First-principles data

When K2SnCl6 (Fm-3m) is measured, the formation enthalpy is -1477 kJ/mol (298 K). Within r2SCAN+rVV10, monoclinic potassium hexachlorostannate is found to have a formation enthalpy of -1.79 eV per atom. Within r²SCAN, niobium cobalt gallium antimonide (Nb2Co2GaSb) (space group R3m) is found to have a formation enthalpy of -0.41 eV per atom. Within PBEsol, potassium gold fluoride (K3Au2F9) (space group C2/m) is found to have a formation enthalpy of -1.86 eV per atom. In experiments on AgBiS2 (phase not stated), the formation enthalpy is -118.6 kJ/mol (298 K, EMF). Within PBEsol, silver bismuth sulfide (AgBiS2) (space group Fd-3m) is found to have a formation enthalpy of -0.26 eV per atom.